a collision-limit estimate on r²SCAN-D4//PBE0-D3(BJ) predicts that the gas-phase reaction NbCl → Nb + Cl (remark: not checked against measurements; spin-orbit coupling is treated only roughly) has a log10 of the upper limit to the high-pressure-limit rate constant (s⁻¹) at 200 °C of -33.3, a log10 of the upper limit to the high-pressure-limit rate constant (s⁻¹) at 300 °C of -24.9 and a log10 of the upper limit to the high-pressure-limit rate constant (s⁻¹) at 400 °C of -19.0.
a collision-limit estimate on PBE0-D3(BJ) predicts that the gas-phase reaction TiCl3(Me-amd) → TiCl2(Me-amd) + Cl (Me-amd: N,N'-dimethylacetamidinato) (remark: not checked against measurements) has a log10 of the upper limit to the high-pressure-limit rate constant (s⁻¹) at 200 °C of -18.9, a log10 of the upper limit to the high-pressure-limit rate constant (s⁻¹) at 300 °C of -12.7 and a log10 of the upper limit to the high-pressure-limit rate constant (s⁻¹) at 400 °C of -8.3.
a collision-limit estimate on PBE0-D3(BJ) gives the gas-phase reaction Ba(NEtMe)2 → Ba(NEtMe) + NEtMe (remark: not checked against measurements) a log10 of the upper limit to the high-pressure-limit rate constant (s⁻¹) at 200 °C of -8.1, a log10 of the upper limit to the high-pressure-limit rate constant (s⁻¹) at 300 °C of -3.3 and a log10 of the upper limit to the high-pressure-limit rate constant (s⁻¹) at 400 °C of 0.1.
a collision-limit estimate on CCSD(T)//PBE0-D3(BJ) predicts that the gas-phase reaction CrO2(OtBu)2 → CrO2(OtBu) + OtBu (remark: not checked against measurements) has a log10 of the upper limit to the high-pressure-limit rate constant (s⁻¹) at 200 °C of -14.7, a log10 of the upper limit to the high-pressure-limit rate constant (s⁻¹) at 300 °C of -8.4 and a log10 of the upper limit to the high-pressure-limit rate constant (s⁻¹) at 400 °C of -4.0.
a collision-limit estimate on ωB97M(2)//PBE0-D3(BJ) gives the gas-phase reaction SiF4(py) → SiF4 + pyridine (py: pyridine) (remark: not checked against measurements; at the collision or kT/h limit) a log10 of the upper limit to the high-pressure-limit rate constant (s⁻¹) at 200 °C of 13.0.
a collision-limit estimate on ωB97M-V//PBE0-D3(BJ) gives the gas-phase reaction CH3Br → CH3 + Br (remark: not checked against measurements) a log10 of the upper limit to the high-pressure-limit rate constant (s⁻¹) at 200 °C of -14.9, a log10 of the upper limit to the high-pressure-limit rate constant (s⁻¹) at 300 °C of -9.4 and a log10 of the upper limit to the high-pressure-limit rate constant (s⁻¹) at 400 °C of -5.5.
a collision-limit estimate on ωB97M(2)//PBE0-D3(BJ) gives the gas-phase reaction CoCl2(CO) → CoCl2 + CO (remark: not checked against measurements; a ground state's spin is unsure) a log10 of the upper limit to the high-pressure-limit rate constant (s⁻¹) at 200 °C of 11.4, a log10 of the upper limit to the high-pressure-limit rate constant (s⁻¹) at 300 °C of 12.2 and a log10 of the upper limit to the high-pressure-limit rate constant (s⁻¹) at 400 °C of 12.8.
a collision-limit estimate on PBE0-D3(BJ) predicts that the gas-phase reaction BMe3(PMe3) → BMe3 + PMe3 (remark: not checked against measurements) has a log10 of the upper limit to the high-pressure-limit rate constant (s⁻¹) at 200 °C of 10.2, a log10 of the upper limit to the high-pressure-limit rate constant (s⁻¹) at 300 °C of 11.7 and a log10 of the upper limit to the high-pressure-limit rate constant (s⁻¹) at 400 °C of 12.7.
a collision-limit estimate on ωB97M-V//PBE0-D3(BJ) gives the gas-phase reaction CBr2 → CBr + Br (remark: not checked against measurements) a log10 of the upper limit to the high-pressure-limit rate constant (s⁻¹) at 200 °C of -12.0, a log10 of the upper limit to the high-pressure-limit rate constant (s⁻¹) at 300 °C of -7.1 and a log10 of the upper limit to the high-pressure-limit rate constant (s⁻¹) at 400 °C of -3.7.
a collision-limit estimate on r²SCAN-D4//PBE0-D3(BJ) gives the gas-phase reaction TiMe(NMe2)3 → Ti(NMe2)3 + Me (remark: not checked against measurements) a log10 of the upper limit to the high-pressure-limit rate constant (s⁻¹) at 200 °C of -11.2, a log10 of the upper limit to the high-pressure-limit rate constant (s⁻¹) at 300 °C of -6.1 and a log10 of the upper limit to the high-pressure-limit rate constant (s⁻¹) at 400 °C of -2.5.
a collision-limit estimate on ωB97M(2)//PBE0-D3(BJ) predicts that the gas-phase reaction [Zr(OMe)4]2 → 2 Zr(OMe)4 (remark: not checked against measurements) has a log10 of the upper limit to the high-pressure-limit rate constant (s⁻¹) at 200 °C of 2.5, a log10 of the upper limit to the high-pressure-limit rate constant (s⁻¹) at 300 °C of 5.1 and a log10 of the upper limit to the high-pressure-limit rate constant (s⁻¹) at 400 °C of 6.9.
a collision-limit estimate on CCSD(T)//PBE0-D3(BJ) predicts that the gas-phase reaction GeF4(NH2Me) → GeF4 + MeNH2 (remark: not checked against measurements) has a log10 of the upper limit to the high-pressure-limit rate constant (s⁻¹) at 200 °C of 8.5, a log10 of the upper limit to the high-pressure-limit rate constant (s⁻¹) at 300 °C of 10.1 and a log10 of the upper limit to the high-pressure-limit rate constant (s⁻¹) at 400 °C of 11.2.